Calculated properties

Ge9Pt17 (0 0 1) surface (No. 38) / r2SCAN meta-GGA / surface energy: 1.30 J/m²
S3TeW2 (10-13) surface (No. 156) / r2SCAN meta-GGA (remark: may be polar) / surface energy: 0.79 J/m²
TiAl3-type Ga3Hf (0 0 1) surface / r2SCAN meta-GGA / surface energy: 1.60 J/m²
CoNiSi2 (01-12) surface (No. 146), ISPIN = 1 / r2SCAN meta-GGA / surface energy: 1.50 J/m²
AlBa16GdO40Sc14 (1 0 0) surface (No. 6) / r2SCAN meta-GGA / surface energy: 0.89 J/m²
Cu2SiTe2Se (Cmc21), (021) surface / r2SCAN meta-GGA (remark: may be polar) / surface energy: 0.33 J/m²
AlBe4CuO6 (11-20) surface (No. 194) / r²SCAN+U / surface energy: 1.52 J/m²
BaY2S4 (Pnma), (001) surface / r²SCAN+rVV10 / surface energy: 0.82 J/m²
Al19Cu6Se32 (1 0 0) surface (No. 81) / r2SCAN meta-GGA / surface energy: 0.61 J/m²
Pb15ZnS32 (C2), (110) surface / r2SCAN meta-GGA / surface energy: 0.28 J/m²
SiC2H4F4 (1 -2 0) surface (No. 2) / r²SCAN+rVV10 / surface energy: 0.07 J/m²
BaO6Ta2 (1 2 0) surface (No. 55) / r2SCAN meta-GGA / surface energy: 0.98 J/m²
Rb17CuC18O18N18 (C2), (001) surface / r2SCAN meta-GGA / surface energy: 0.24 J/m²
CaMgZnAs2 (P3m1), (10-11) surface / r2SCAN meta-GGA / surface energy: 0.54 J/m²
La2SiC (I-42d), (112) surface / r2SCAN meta-GGA / surface energy: 0.85 J/m²
BaHfO8Sr3Ti (1 2 0) surface (No. 38) / r2SCAN meta-GGA / surface energy: 1.05 J/m²